Calculated properties

formula  case  method  remark  result
amorphous indium gallium zinc oxide with an atomic ratio of In:Ga:Zn = 3:1:1  O atom (bonded to 4 In at 2.13 to 2.59 Å), non-defective cell, melt-quench realization 8  r²SCAN  such values missed their lab check; a learned potential made the glass  ¹⁷O quadrupolar coupling constant C_Q 4.26 MHz; ηQ 0.77
amorphous In-Ga-Zn oxide (In:Ga:Zn = 2:3:1)  O atom (bonded to 3 In and 1 Ga at 1.98 to 2.47 Å), defect-free, quenched sample 3  HSE06 on r2SCAN geometries  such values missed their lab check; a learned potential made the glass  ¹⁷O quadrupolar coupling constant C_Q 2.98 MHz
amorphous In-Ga-O with In:Ga = 2:1  O atom (neighbours Ga at 1.80 Å (which has 4 O), In at 2.15 Å (6 O), In at 2.16 Å (6 O); 3.25 Å from the defect) at an O vacancy holding two H (charge 0; as two H on metals; the missing O was bonded to 2 In and 2 Ga; nearest metals Ga at 2.0 Å, Ga at 2.0 Å, In at 2.6 Å, In at 2.6 Å and Ga at 3.5 Å)  HSE06 on r2SCAN geometries  such values missed their lab check; a learned potential made the glass  ¹⁷O quadrupolar coupling constant C_Q 5.56 MHz; ηQ 0.37
amorphous Ga-Zn-O with Ga:Zn = 2:1  O atom (bonded to 2 Ga and 1 Zn; 3.01 Å from the defect) (the higher in coupling of 2 such) at an O vacancy holding one H (charge +1; as H on metal; the missing O was bonded to 2 Ga and 1 Zn; nearest metals Ga at 1.7 Å, Zn at 3.0 Å, Ga at 3.0 Å, Ga at 3.2 Å and Ga at 3.5 Å)  HSE06 on r2SCAN geometries  such values missed their lab check; a learned potential made the glass; includes a lasting rearrangement of the glass  ¹⁷O quadrupolar coupling constant C_Q 5.44 MHz
amorphous indium gallium zinc oxide with an atomic ratio of In:Ga:Zn = 1:4:1  O atom (bonded to 3 Ga; 2.52 Å from the defect) at interstitial H (charge -1; as H on metal; nearest metals Ga at 1.7 Å, Zn at 1.8 Å, Ga at 2.8 Å, Ga at 3.0 Å and Ga at 3.1 Å)  r²SCAN  such values missed their lab check; a learned potential made the glass; usually not the lowest form at this charge  ¹⁷O quadrupolar coupling constant C_Q 5.66 MHz; ηQ 0.46
non-crystalline Ga2O3  O atom (bonded to 3 Ga at 1.83 to 1.89 Å), non-defective cell, melt-quench realization 5  HSE06 on r2SCAN geometries  such values missed their lab check; a learned potential made the glass  ¹⁷O quadrupolar coupling constant C_Q 4.46 MHz
amorphous Ga-Zn-O with Ga:Zn = 1:5  O atom (bonded to 3 Zn; to 4 Zn without the defect; 3.80 Å from the defect) at an O vacancy (charge 0; the missing O was bonded to 4 Zn; nearest metals Zn at 1.5 Å, Zn at 1.8 Å, Zn at 1.9 Å, Zn at 2.5 Å and Zn at 3.3 Å)  r²SCAN  such values missed their lab check; a learned potential made the glass  ¹⁷O quadrupolar coupling constant C_Q -1.84 MHz; ηQ 0.84
amorphous In-Ga-O with In:Ga = 1:1  O atom (bonded to 3 In and 1 Ga; to 2 In and 1 Ga without the defect; 3.33 Å from the defect) at an O vacancy holding one H (charge -1; as H on metal; the missing O was bonded to 2 In and 1 Ga; nearest metals Ga at 1.5 Å, In at 1.8 Å, In at 2.3 Å, Ga at 3.0 Å and Ga at 3.3 Å)  LAK on r2SCAN geometries  such values missed their lab check; a learned potential made the glass; it may ionize in a larger cell; metals trap two of the electrons, and in HSE06 such forms are almost never as stable as charge +1  ¹⁷O quadrupolar coupling constant C_Q 3.69 MHz